DFT results

monoclinic zirconia in P2_1/c, no. 14, Mg_Zr-Cl_O complex, charge -2, spin 1/2, on the O site with 3 Zr at a mean 2.09 Å, about C1 symmetry, nucleus: Zr with 7 O at 2.07 to 2.27 Å, 3.18 Å from the atom with the most spin / PBEsol on HSE06 geometries (remark: not checked against measurements) / ⁹¹Zr nuclear quadrupole coupling constant (NQCC): -10.6 MHz
HZO in Pc, no. 7, Y_Hf-Ga_Hf complex, polar orthorhombic phase, Hf and Zr in alternate (001) planes, charge -1, spin 1/2, about C1 symmetry, nucleus: Zr with 7 O at 2.02 to 2.27 Å, 2.27 Å from the atom with the most spin / HSE06 hybrid DFT (remark: a lower, rearranged state exists) / ⁹¹Zr nuclear quadrupole coupling constant (NQCC): -35.1 MHz / quadrupolar asymmetry parameter ηQ: 0.74 / spin density integrated over the atom's Voronoi cell: -0.009 electrons / PAW-sphere s spin population of the atom: -0.002 electrons / d-projected spin magnetization within the atom's PAW sphere: -0.006 electrons